Formula	Symmetry	Method	Enthalpy of formation [eV per atom]
CoPd2Hg	I4/mmm	PBEsol	0.04
Th$_2$ONTe$_2$	Immm	r2SCAN+rVV10	-2.31
zinc cobaltite (ZnCo$_2$O$_4$)	Fd-3m	r2SCAN+U	-1.44
zinc technetium oxide (Zn$_2$TcO$_4$)	C222$_1$	r2SCAN	-1.63
strontium manganese oxide (Sr$_2$Mn$_2$O$_5$)	Amm2	r2SCAN+U	-2.51
PbSn(BO3)2	R-3	r2SCAN+U	-2.24
strontium calcium arsenide (Sr$_2$CaAs$_4$)	Fdd2	r2SCAN	-1.13
BaMnVF6	F-43m	PBE	-2.86
ZrAs2O6F2	P-3	r2SCAN	-2.21
Nb$_6$TcAu intermetallic	Pm-3	r2SCAN	-0.17
gadolinium tungsten nickel boride (GdWNiB$_6$)	Imm2	r2SCAN	-0.43
WRe$_2$ intermetallic	P6/mmm	PBE	0.30